Calculated properties

monoclinic ZrO$_2$ (#14), migration of the B interstitial, path: the lowest for long-range travel along one line, charge +3 / HSE06 (remark: not checked against measurements) / activation energy for migration 0.74 eV
porous OSG (SiCOH) network of composition Si$_{27}$C$_{18}$O$_{45}$H$_{54}$ with three Si atoms for every two methyl groups, one Cl2 molecule, lowest-energy interstitial site of one cell, centre 2.5 Å from the nearest pristine host atom, shortest contact with the host Cl···H 2.86 Å / r²SCAN+rVV10 (remark: not checked against measurements; the glass is a bond-switching model; for the intact gas, which may also react with the glass) / E$_{sol}$ (vs. free gas, < 0 if bound) -0.49 eV / ZPE correction to E$_{sol}$ 0.02 eV
elementary step ScHBr$_2$* + H* → ScBr$_2$* + H$_2$* on Al/Sc-terminated Al$_3$Sc(111) / rev-vdW-DF2 (remark: the saddle is only one stage's, and another may be higher; DFT didn't follow the whole path) / d(Sc–H) at the transition state for the bond being cleaved 2.05 angstrom / forming H–H bond length in the transition state 1.03 angstrom / transition-state imaginary-mode wavenumber with immobile slab atoms, sign dropped 588 cm^-1 / q$_{ads}$(TS), net Bader charge -0.65 e / change in forward activation energy on including zero-point energy -0.04 eV
clean (111) surface of iridium, F atom (in F3S; bonded to S; one of 3 alike) of reacted SF4 (split into F3S (on Ir) and F (on Ir)), adsorbate coverage of 0.98 per nm² / r²SCAN ΔSCF on r²SCAN+rVV10 geometries (remark: not checked against measurements; other products may be lower) / F 1s binding energy plus the adsorbate-free surface's work function, minus the mean 1s binding energy of the inequivalent F atoms bonded to S in gaseous SF$_4$ -4.23 eV / initial-state part of the F 1s shift (relative to F bonded to S in gaseous SF4, the mean over its unlike such atoms, after adding the adsorbate-free surface's work function) -0.85 eV / final-state (screening) part of the F 1s shift (relative to F bonded to S in gaseous SF4, the mean over its unlike such atoms, after adding the adsorbate-free surface's work function) -3.38 eV
ZnF$_2$(110) slab, reaction Zn* + 2 F* + SiCl4(g) → Zn vacancy + ZnFCl(g) + SiFCl3(g) at a top Zn atom (originally bonded to 5 F), cell area 1.65 nm² / ωB97M-V//r²SCAN+rVV10 (remark: r2SCAN+rVV10 missed its lab check on which materials etch) / total reaction energy per atom removed 2.64 eV
Ge (Fd-3m), In on Ge's site at the coherent twin boundary on (111), charge -1, relative to its site in the bulk / HSE06 on r²SCAN geometries (VASP) (remark: not checked against measurements) / E$_{seg}$ (hexagonal stacking, 1.2 Å from the fault midplane) -0.024 eV / relative energy of the site with local cubic stacking at a distance of 2.1 Å from the middle of the fault 0.001 eV
SiH$_3$/Si(100)-(2×1)-H (one H bonded to each dimer atom), associative (non-dissociative) adsorption at 0.85 nm⁻² / RPBE-D3//r²SCAN+rVV10 (remark: not checked against measurements; a bond of the surface opens) / adsorption energy (negative if bound) -0.76 eV
ionizing electron–La(OH)$_3$ collision in the gas phase that yields the La(OH)$_2$ cation, a neutral OH fragment and 2 free electrons / ωB97M-V//ωB97X-D3(BJ) (remark: not checked against measurements) / thermochemical threshold at 0 K 10.13 eV
RuH$_2$(PF$_3$)$_2$ surface species on a RuAl(100) slab with aluminum termination / rev-vdW-DF2 (remark: this method missed its lab check; some starts fell apart, so it may be short-lived) / formation energy w.r.t. Ru(s) + HF(g) + PH$_3$(g) + H$_2$(g) -6.82 eV
monoclinic HfO$_2$ (#14), Y$_{Hf}$, charge +1, spin 1, about C1 symmetry, nucleus: Y with 7 O at 2.17 to 2.36 Å, part of the defect, 2.36 Å from the atom with the most spin / HSE06 (remark: a lower, rearranged state exists; the isotropic part lacks core polarization) / isotropic part of the ⁸⁹Y hyperfine tensor -0.56 MHz / A$_{dip}$(⁸⁹Y) (A∥ = A$_{iso}$ + 2A_dip) -0.84 MHz
gas-phase reaction Hf(CH3)2Cp2 + Si(OH)(OSiH3)3 → Hf(CH3)Cp2(OH) + Si(CH3)(OSiH3)3, second reactant: a molecular model of a lone silanol; surface modeled: silica / PW6B95-D3(BJ)//ωB97X-D3(BJ) (remark: not checked against measurements) / ΔH‡(298 K) relative to separated reactants on the singlet surface 34.8 kJ mol⁻¹
the reaction AlO* → Al* + O* on Mo(321) / r²SCAN+rVV10//rev-vdW-DF2 (remark: this method puts whole depositions too far uphill) / reaction energy for separately adsorbed reactants and products 0.14 eV
amorphous In-Zn oxide (In:Zn = 1:3), O atom (bonded to 1 In and 3 Zn at 1.93 to 2.09 Å), defect-free, quenched sample 1 / LAK on r²SCAN geometries (remark: such values missed their lab check; a learned potential made the glass) / oxygen-17 quadrupolar coupling C_Q -2.01 MHz
gas-phase ion-pair formation e⁻ + AlMe(O2CH) → AlMe⁺ + O2CH⁻ + e⁻ / r²SCAN-D4//ωB97X-D3(BJ) (remark: not checked against measurements) / thermochemical threshold at 0 K 8.59 eV
reaction O2* → 2 O* on Ru(0001) precovered with 2.9 tmm per nm², 1.02 nm² cell, tmm: trimethylenemethane / harmonic transition-state theory on optB88-vdW//rev-vdW-DF2 (remark: the same calculation in rev-vdW-DF2 missed its lab check on clean surfaces' barriers; any barrier to entering the layer is left out; no saddle, as the path falls straight to the products) / log10 γ (reaction probability per gas-phase collision with the surface, no blocking by the layer, 300 °C) 0.0
isolated neutral Li–In diatomic system, unrestricted formalism, lowest electronic state obtained / scalar-relativistic r²SCAN / spin-squared expectation value ⟨S²⟩ at 0.1 Å 2.01 / spin-squared expectation value ⟨S²⟩ at 0.125 Å 2.01 / spin-squared expectation value ⟨S²⟩ at 0.15 Å 2.01 / spin-squared expectation value ⟨S²⟩ at 0.2 Å 2.01 / spin-squared expectation value ⟨S²⟩ at 0.25 Å 2.02 / spin-squared expectation value ⟨S²⟩ at 0.3 Å 2.02
O vacancy with added N near the amorphous Al$_2$O$_3$/amorphous InGa$_3$Zn$_2$O$_8$ interface, in the amorphous InGa$_3$Zn$_2$O$_8$, 0.3 Å away from interface 1 / r2SCAN (remark: one site in one model; the glass itself may hold the carrier; the same calculation in HSE06 missed its lab check) / 0/-1 trap level above the valence band edge of amorphous InGa$_3$Zn$_2$O$_8$ 1.59 eV
4H-SiC(0001):OH (1 OH per top Si), band of the O-H stretch of hydrogen-bonded OH bonded to Si (3 modes per cell) at the reacting site before the step O-H* + SiMe3(NMe2) → O-SiMe3* + HNMe2, simulation cell of 1.0 nm² / PBEsol (remark: an idealized termination) / mean bond length ⟨r⟩ of the stretching bonds 0.986 angstrom
a (110) superlattice of perovskite SrTiO3 and BaTiO3, 2 and 2 cation planes in turn, stress-free, space group Pc / r²SCAN+rVV10 (remark: not checked against measurements) / calculated band gap 2.50 eV
gas-phase reaction SiF3(OiPr) → SiF3 + OiPr / CCSD(T)//PBE0-D3(BJ) (remark: not checked against measurements) / bond strength as the dissociation enthalpy at T = 298 K 540.8 kJ mol⁻¹
Ti$_5$Si$_3$ (#193), migration of the O interstitial, along the [001] axis of maximum diffusivity / RPBE + harmonic transition-state theory on rescaled r²SCAN geometries and vibrations (remark: not checked against measurements) / log₁₀ D (D in m²/s) at 100 °C -36.6 / log₁₀ D (D in m²/s) at 400 °C -23.2 / log₁₀ D (D in m²/s) at 800 °C -16.9 / diffusion activation energy Q (from the slope of the Arrhenius plot at 400 °C) 2.23 eV / log10 D$_0$ (D$_0$ in m²/s, T = 400 °C) -6.5
a regular Hf-O bond near the interface of amorphous HfO2 on amorphous SiO2, 2.1 Å into the amorphous HfO2 from interface 1, total charge 0, reaction: Hf-O + HF → Hf-F + H-O / r²SCAN+rVV10 (remark: one path at one site in one model; not checked against measurements) / E$_a$ (forward) 1.12 eV / reverse energy barrier 0.06 eV / energy difference between final and initial states, E$_f$ − E$_i$ 1.06 eV
wurtzite GaN with 8.33% Y on the cation sublattice, (0001) film, biaxial strain ε = -1%, one quasi-random cation arrangement in a Ga$_{44}$Y$_4$N$_{48}$ cell / r²SCAN+rVV10 (remark: not checked against measurements) / electromechanical coupling coefficient k_t² 2.6 %
single Zr atom on freestanding graphene with a H-terminated four-atom hole (one C and its three neighbours), one H on each of 6 rim atoms / r²SCAN+rVV10 (remark: not checked against measurements; assumes that the spin changes freely; leaving the opening costs more) / through-plane migration barrier across the sheet from the landing site 0.16 eV / penetration barrier through the sheet from the most stable site 0.30 eV